Calculated properties

compound  symmetry  case  functional  result
CoPt2Ni8  #12  -  r2SCAN  cell volume per atom 11.5 Å3/atom
NiAs-type BaO  P63/mmc  -3% biaxial strain in the (10-10) plane  PBEsol  total energy per atom referenced to zero strain 16.22 meV/atom; avg. in-plane stress (+ = tension) -4.269 GPa
CaLi4P2  #166  -  r2SCAN  electron band mass 0.45 m_e
TiSnPt3Se10  #156  -  rVV10  formation enthalpy -0.48 eV/atom